PBEsol on HSE06 geometries run on hexagonal La2O3, defect pair of N substituting for O and an O monovacancy, charge state 0, total spin 1/2, on two O sites coordinated by 6 and 4 La atoms at average distances of 2.73 and 2.39 Å respectively, approximate point group Cs finished: net spin on all the La atoms = 0.76 electrons, net spin on all the N atoms = 0.02 electrons, net spin on all the O atoms = 0.22 electrons
optB88-vdW//rev-vdW-DF2 run on atomic F adsorbed on Al/Rh-terminated RhAl(110) precovered with 9.9 F per nm², A = 1.01 nm² (remark: the same calculation in rev-vdW-DF2 missed its lab check on clean surfaces; the surface itself rearranges; the layer rearranges into a lower form than its reference; the layer has a lower arrangement that the search missed; the search may have missed a lower arrangement of the layer; may include a further rebuilding of the surface) finished: adsorption energy (negative if bound) = -5.09 eV, change in adsorption energy from the clean surface (positive if weaker) = -0.33 eV
HSE06 on r²SCAN geometries run on a-InGaZnO (In:Ga:Zn = 10:1:1), O atom (bonded to 3 In and 1 Ga at 2.07 to 2.18 Å), defect-free quenched configuration #5 (remark: such values missed their lab check; a learned potential made the glass) finished: quadrupole coupling C_Q of ¹⁷O = 3.25 MHz
r²SCAN on r²SCAN+rVV10 geometries run on ZrO2(-111) (monoclinic, clean surface), F atom (bonded to N; one of 3 alike) of intact adsorbed NF3, areal coverage of 0.75 per square nanometer (remark: at best metastable, as a reacted form is lower; less sure, as electrons probably drifted into a level that the hole pulls down) finished: Bader charge of F (with the core hole, counting its charge) = 0.20 e, adsorbate's gain of Bader electrons with the core hole (which overstates the charge transfer) = 0.32
r2SCAN run on B3 AlAs, defect pair of O substituting for As and O substituting for As, charge +2, C2v symmetry, local vibrational mode: the highest of 10 found about its light atoms, shared by the defect's O and O (remark: further local modes may be missing) finished: share of the mode's kinetic energy (on an Al 1.94 Å from the defect's O, the 4th highest in share of 4 such) = 0.02, angle of the motion from a ⟨111⟩ direction (for one of the defect's two O) = 10 degrees
r²SCAN on r²SCAN+rVV10 geometries run on Ge(100)-(2×1), with one OH and one H on each dimer, and every OH on the same side of the row, C atom (in C4H10AlO; bonded to H, O and 2 C) of the adsorbed product of the step O-H* + AlMe2(OiPr) → O-AlMe(OiPr)* + CH4, coverage 0.78 per nm² (remark: the product may have lower forms) finished: Bader charge of C (ground state) = 0.63 e, Bader charge of C (with the core hole, counting its charge) = -0.50 e, adsorbate's gain of Bader electrons with the core hole (which overstates the charge transfer) = 0.10
rev-vdW-DF2 run on Ni(CH2CHCH2)(CH2CCH2)–H bond-breaking step Ni(CH2CHCH2)2* → Ni(CH2CHCH2)(CH2CCH2)* + H* on Si-terminated NiSi2(111) with 5.2 CH2CHCH2 nm⁻² preadsorbed, A = 1.15 nm² (remark: this method missed its lab check on clean surfaces' barriers; the layer has a lower arrangement that the search missed; the surface itself rearranges; the search may have missed a lower arrangement of the layer) finished: energy of the transition state relative to the gas-phase reactant = 1.96 eV
r2SCAN run on beta-Si3N4, defect pair of Ti substituting for Si and a N monovacancy, nitrogen site having 3 silicon neighbours, mean distance 1.74 Å, excess of spin-up over spin-down worth 0 μB at charge -1 and 1 μB at charge -2, charge -1 relaxed to a metastable form (remark: this method missed its lab check) finished: transition level above valence band (-1/-2) = 3.24 eV, transition level below conduction band (-1/-2) = 1.75 eV
PBEsol run on AlN in the flat-layer P6_3/mmc-type hexagonal structure (planarity imposed), with Mg on 8.33% and Zr on 8.33% of cation sites, epitaxial constraint: wurtzite-phase (0001), biaxial strain +2%, single quasirandom configuration, Al40Mg4Zr4N48 (remark: not checked against measurements) finished: energy relative to the wurtzite film = 162.4 meV per formula unit
PW6B95-D3(BJ)//ωB97X-D3(BJ) run on gas-phase protolysis Hf(N(CH3)2)3Cp + HCOOH → Hf(N(CH3)2)2(HCOO)Cp + HN(CH3)2 (remark: the same calculation in ωB97M-V missed its lab check on transition metals' reaction enthalpies) finished: reaction enthalpy at 298 K = -105.2 kJ/mol
rev-vdW-DF2 run on 6-atom Sb cluster on the hydroxylated α-Al2O3(0001) surface (bridging OH density 15.3 nm⁻²), best structure from the search, no reaction with the substrate (remark: the same calculation in r2SCAN+rVV10 missed its lab check) finished: binding energy per atom against isolated adatoms (positive if bound) = 1.90 eV, energy to detach one atom as an isolated adatom = 2.40 eV, binding energy per atom against free atoms (positive if bound) = 2.51 eV, energy to split into adsorbed clusters of 4 and 2 atoms = 0.92 eV, energy to split into adsorbed clusters of 3 and 3 atoms = 1.89 eV
DD-RSH-CAM run on zinc-blende CdTe in F-43m, La on Cd's site (remark: this method missed its lab check) finished: highest stable charge = 1 e, lowest stable charge = 0.00 e